Computed values

Within DFT (PBE), tetragonal Y₂PCl₃ (P4/mmm) (ε_biax = -0.75% in the (100) plane) (remark: doubtful) is found to have a density of states within about 0.2 eV of the Fermi level of 0.244 states/eV per atom.

Within DFT (LDA), tetragonal calcium magnesium hafnium phosphide CaMgHf₂P₄ (P4/mmm) (strained +4.5% in shear between [110] and [001]) is found to have a density of states within about 0.2 eV of the Fermi level of 0.234 states/eV per atom, an energy relative to the unstrained cell of 5.182 meV/atom and a shear stress of 2.072 GPa.